First-principles data

crystal  symmetry  system  method  remark  result
Ba4Pd  #221  -  r²SCAN  -  ν_VRH 0.263; isotropic aggregate V_P 2.501 km s⁻¹; isotropic aggregate V_S 1.418 km s⁻¹; Debye temperature from elastic constants 124.7 K
CrFCl2  #71  -  DD-r2SCANH  -  maximum site-projected spin moment 2.949 μ_B
Ce2MnIr4As3  #115  -  PBEsol  not the ground state  density of electronic states g(E) within roughly 0.2 eV on either side of the Fermi level 0.856 states/eV per atom; spin polarisation in the vicinity of the Fermi level 14.62 %; G_VRH 71.06 GPa; Young's modulus (Voigt–Reuss–Hill average) 188.4 GPa; C11 260.0 GPa; C12 135.3 GPa
TlSbF6  #166  started as R-3m  HSE06  -  heat of formation -2.36 eV/atom